Crystal  Case  Theory  Remark  Stable charge state at the VBM of amorphous In₃GaZn₂O₈ [e]  Stable charge state with the Fermi level at the conduction band minimum of a-In₃GaZn₂O₈ [e]
near-interfacial Cl_i defect in an a-HfO₂/a-In₃GaZn₂O₈ stack  0.3 Å from interface 2 on the a-In₃GaZn₂O₈ side, q = +1: 1 O + 1 Zn neighbours, q = -1: 2 Hf + 1 Zn neighbours  TASK  one site in one model; shallow levels aren't counted; includes a wider rearrangement of the stack; the defect moves or rebonds away from this site  1  -1
near-interfacial O_i defect in an a-Al₂O₃/a-In₃GaZn₂O₈ stack  2.5 Å into the amorphous In3GaZn2O8 from interface 2, bonded to 1 Ga + 2 In + 1 Zn at charge +1, bonded to 3 In + 1 Zn at charge -2  TASK  one site in one model; shallow levels aren't counted  0.00  -2